transition-state theory on r2SCAN+rVV10 gives MoCl5 adsorbed on bare Ru(0001) (1.01 nm² cell) a Arrhenius activation energy of molecular desorption (250 °C) of 5.85 eV, a log10 of the prefactor of molecular desorption in s⁻¹ (250 °C) of 18.4, a log10 of the rate constant of molecular desorption in s⁻¹ (150 °C) of -51.3, a log10 of the rate constant of molecular desorption in s⁻¹ (250 °C) of -37.9, a log10 of the rate constant of molecular desorption in s⁻¹ (350 °C) of -28.9 and a log10 of the rate constant of molecular desorption in s⁻¹ (450 °C) of -22.4.
transition-state theory on r2SCAN+rVV10 gives AlCl3 adsorbed on amorphous Si3N4 with 4.3 NH2 and 4.3 NH per nm² (1.16 nm² cell) (remark: not checked against measurements; one patch of a glass that a learned potential made; the slab has a lower form) a Arrhenius activation energy of molecular desorption (250 °C) of 2.41 eV, a log10 of the prefactor of molecular desorption in s⁻¹ (250 °C) of 17.0, a log10 of the rate constant of molecular desorption in s⁻¹ (150 °C) of -11.7, a log10 of the rate constant of molecular desorption in s⁻¹ (250 °C) of -6.2, a log10 of the rate constant of molecular desorption in s⁻¹ (350 °C) of -2.5 and a log10 of the rate constant of molecular desorption in s⁻¹ (450 °C) of 0.2.
transition-state theory on optB88-vdW//r2SCAN+rVV10 predicts that Mo(CO)6 adsorbed on a full inhibitor layer of 2,2,6,6-tetramethyl-3,5-heptanedione (enol) (bound by Hthd + OH* → C11H19O2* + H2O; 1.4 per nm²) on amorphous SiO₂ with 4.1×10¹⁴ OH/cm² (in-plane cell area 1.45 nm²) (remark: not checked against measurements; one patch of a glass that a learned potential made; the reference layer relaxed to a lower form; the slab has a lower form; with estimated vibrations) has a Arrhenius activation energy of molecular desorption (250 °C) of 0.65 eV, a log10 of the rate constant of molecular desorption in s⁻¹ (150 °C) of 8.7, a log10 of the rate constant of molecular desorption in s⁻¹ (250 °C) of 10.2 and a log10 of the rate constant of molecular desorption in s⁻¹ (350 °C) of 11.2.
transition-state theory on optB88-vdW//r2SCAN+rVV10 gives bis(ethylcyclopentadienyl)ruthenium adsorbed on a full inhibitor layer of (dimethylamino)trimethylsilane (bound by SiMe3(NMe2) + H* → SiC3H9* + C2H7N; 2.5 per nm²) on disordered RuO₂/Ru(0001) with 3.8 OH nm⁻², a stand-in for ruthenium's native oxide (in-plane cell area 1.57 nm²) (remark: not checked against measurements; its electronic state is in doubt; one patch of a glass that a learned potential made; with estimated vibrations) a Arrhenius activation energy of molecular desorption (250 °C) of 0.83 eV, a log10 of the rate constant of molecular desorption in s⁻¹ (150 °C) of 8.4, a log10 of the rate constant of molecular desorption in s⁻¹ (250 °C) of 10.3 and a log10 of the rate constant of molecular desorption in s⁻¹ (350 °C) of 11.5.
transition-state theory on r2SCAN+rVV10 gives tetrakis(dimethylamido)hafnium adsorbed on a full inhibitor layer of 3-hexyne (bound by hexyne → C6H9* + ½ H2; 3.4 per nm²), less one molecule per cell, on W(110) (clean surface) (in-plane cell area 1.48 nm²) (remark: not checked against measurements; with estimated vibrations) a Arrhenius activation energy of molecular desorption (250 °C) of 0.77 eV, a log10 of the prefactor of molecular desorption in s⁻¹ (250 °C) of 19.1, a log10 of the rate constant of molecular desorption in s⁻¹ (150 °C) of 9.9, a log10 of the rate constant of molecular desorption in s⁻¹ (250 °C) of 11.6 and a log10 of the rate constant of molecular desorption in s⁻¹ (350 °C) of 12.8.
transition-state theory on optB88-vdW//r2SCAN+rVV10 gives WCl5 adsorbed on a full inhibitor layer of acetic acid (bound by AcOH → C2H3O2* + ½ H2; 5.6 per nm²) on clean TiN(100) surface (in-plane cell area 1.78 nm²) (remark: not checked against measurements; each molecule is taken to wait as the bound ion; the adsorbed precursor is ionized, so this holds only at about one per cell; with estimated vibrations) a Arrhenius activation energy of molecular desorption (400 °C) of 1.20 eV, a log10 of the rate constant of molecular desorption in s⁻¹ (250 °C) of 5.4, a log10 of the rate constant of molecular desorption in s⁻¹ (400 °C) of 8.0 and a log10 of the rate constant of molecular desorption in s⁻¹ (550 °C) of 9.6.
transition-state theory on HSE06-D3(BJ)//r2SCAN+rVV10 gives tetrakis(dimethylamido)zirconium adsorbed on amorphous Al2O3 with 7.2 OH per nm² (1.11 nm² cell) (remark: not checked against measurements; crowded by its periodic images; includes a surface proton's move; one patch of a glass that a learned potential made; the slab has a lower form) a Arrhenius activation energy of molecular desorption (250 °C) of 2.00 eV, a log10 of the rate constant of molecular desorption in s⁻¹ (150 °C) of 0.0, a log10 of the rate constant of molecular desorption in s⁻¹ (250 °C) of 4.6, a log10 of the rate constant of molecular desorption in s⁻¹ (350 °C) of 7.7 and a log10 of the rate constant of molecular desorption in s⁻¹ (450 °C) of 9.9.
transition-state theory on optB88-vdW//r2SCAN+rVV10 predicts that (cyclopentadienyl)tris(dimethylamido)hafnium adsorbed on a full inhibitor layer of 2,2,6,6-tetramethyl-3,5-heptanedione (enol) (bound by Hthd → C11H19O2* + ½ H2; 1.3 per nm²) on Cu(111) (clean surface) (in-plane cell area 1.48 nm²) (remark: not checked against measurements; the inhibitors move aside, over an unknown barrier; with estimated vibrations) has a Arrhenius activation energy of molecular desorption (250 °C) of 1.12 eV, a log10 of the rate constant of molecular desorption in s⁻¹ (150 °C) of 5.7, a log10 of the rate constant of molecular desorption in s⁻¹ (250 °C) of 8.3 and a log10 of the rate constant of molecular desorption in s⁻¹ (350 °C) of 10.0.
transition-state theory on r2SCAN+rVV10 predicts that pyridine adsorbed on amorphous MoO₃ with an OH density of 4.1 nm⁻², as a model of native Mo oxide (in-plane cell area 1.46 nm²) (remark: not checked against measurements; one patch of a glass that a learned potential made) has a Arrhenius activation energy of molecular desorption (250 °C) of 0.76 eV, a log10 of the prefactor of molecular desorption in s⁻¹ (250 °C) of 17.5, a log10 of the rate constant of molecular desorption in s⁻¹ (150 °C) of 8.3, a log10 of the rate constant of molecular desorption in s⁻¹ (250 °C) of 10.1, a log10 of the rate constant of molecular desorption in s⁻¹ (350 °C) of 11.3 and a log10 of the rate constant of molecular desorption in s⁻¹ (450 °C) of 12.1.
transition-state theory on optB88-vdW//r2SCAN+rVV10 predicts that methylsilane adsorbed on amorphous HfO2 with 6.7 OH per nm² (1.19 nm² cell) (remark: not checked against measurements; one patch of a glass that a learned potential made) has a Arrhenius activation energy of molecular desorption (250 °C) of 0.53 eV, a log10 of the rate constant of molecular desorption in s⁻¹ (150 °C) of 9.3, a log10 of the rate constant of molecular desorption in s⁻¹ (250 °C) of 10.5, a log10 of the rate constant of molecular desorption in s⁻¹ (350 °C) of 11.3 and a log10 of the rate constant of molecular desorption in s⁻¹ (450 °C) of 11.9.
transition-state theory on r2SCAN+rVV10 predicts that B2H6 adsorbed on bare Ge(100), with buckled dimers (p(2×2)) (1.28 nm² cell) has a Arrhenius activation energy of molecular desorption (250 °C) of 0.29 eV, a log10 of the prefactor of molecular desorption in s⁻¹ (250 °C) of 14.8, a log10 of the rate constant of molecular desorption in s⁻¹ (150 °C) of 11.3, a log10 of the rate constant of molecular desorption in s⁻¹ (250 °C) of 12.0, a log10 of the rate constant of molecular desorption in s⁻¹ (350 °C) of 12.4 and a log10 of the rate constant of molecular desorption in s⁻¹ (450 °C) of 12.7.
transition-state theory on optB88-vdW//r2SCAN+rVV10 gives trimethoxy(propyl)silane adsorbed on amorphous TiO2 with 4.1 OH per nm² (1.46 nm² cell) (remark: not checked against measurements; one patch of a glass that a learned potential made) a Arrhenius activation energy of molecular desorption (250 °C) of 1.38 eV, a log10 of the rate constant of molecular desorption in s⁻¹ (150 °C) of 4.0, a log10 of the rate constant of molecular desorption in s⁻¹ (250 °C) of 7.2, a log10 of the rate constant of molecular desorption in s⁻¹ (350 °C) of 9.3 and a log10 of the rate constant of molecular desorption in s⁻¹ (450 °C) of 10.8.